Calculated properties

indium gallium oxide (amorphous, 1 In per 2 Ga), O atom (neighbours Ga at 1.91 Å (which has 4 O), Ga at 1.93 Å (5 O), In at 2.05 Å (5 O); 1.44 Å from the defect) at an O vacancy (charge +2; the missing O was bonded to 1 In and 2 Ga; nearest metals Ga at 1.7 Å, Ga at 2.0 Å, In at 2.5 Å, Ga at 3.0 Å and Ga at 3.0 Å), broadening width 1 eV, energies corrected to reproduce the experimental peak in ZnO / r2SCAN with half a core hole (remark: not checked against measurements; a learned potential made the glass) / O K-edge XAS peak cross-section (1st of 4 peaks): 1.19 Mb / σ_peak (O K-edge, 2nd of 4 peaks): 1.12 Mb / O K-edge XAS peak height (absolute cross section, 3rd of 4 peaks): 0.85 Mb / O K-edge absorption cross section at the 4th of 4 peaks: 0.48 Mb
amorphous In-Zn oxide (In:Zn = 1:2), O atom (neighbours Zn at 1.96 Å (which has 4 O), Zn at 1.99 Å (4 O), In at 2.20 Å (5 O), In at 2.26 Å (6 O)), defect-free, quenched sample 2, 1 eV broadening, energy scale calibrated to ZnO's measured peak / LAK with a full core hole on r2SCAN geometries (remark: not checked against measurements; a learned potential made the glass) / O K-edge XAS peak cross-section (1st of 3 peaks): 0.94 Mb / σ_peak (O K-edge, 2nd of 3 peaks): 0.54 Mb / O K-edge XAS peak height (absolute cross section, 3rd of 3 peaks): 0.40 Mb
amorphous InGaZnO4 of low density (5.24 g/cm³), O atom (neighbours Zn at 1.85 Å (which has 3 O), Ga at 1.88 Å (4 O), Zn at 2.00 Å (4 O), Zn at 2.09 Å (4 O)), defect-free, quenched sample 5, rearranged to a lower form, 1 eV broadening, energy scale calibrated to ZnO's measured peak / LAK with a full core hole on r2SCAN geometries (remark: not checked against measurements; a learned potential made the glass) / O K-edge XAS peak cross-section (1st of 2 peaks): 1.17 Mb / σ_peak (O K-edge, 2nd of 2 peaks): 0.47 Mb